{"compound": "rhombohedral Mg7Se5Te2", "space_group": "R3m", "method": "PET-OMAD-S (machine-learned potential)", "formation energy from the elements [eV/atom]": -1.09}
{"compound": "tetragonal TiAl8", "space_group": "I4/mmm", "method": "DFT (PBEsol)", "near-Fermi-level density of states (DOS, window half-width ≈ 0.2 eV) [states/eV per atom]": 0.560, "GH [GPa]": 19.95, "polycrystalline Young's modulus (Hill) [GPa]": 55.82, "elastic constant C11 [GPa]": 110.5, "elastic constant C12 [GPa]": 91.77, "elastic constant C13 [GPa]": 70.62}
{"compound": "monoclinic Sr2BiSbO4BrCl", "space_group": "Pm", "system": "at 2 GPa", "method": "MGGAC", "hole effective mass (harmonic mean over directions) [m₀]": 1.442}
{"compound": "α-Li3Sb", "measured": "band gap 1.0 eV (hexagonal, n-type)", "method": "GW (G0W0 from PBEsol)", "calculated VBM–CBM gap [eV]": 1.07}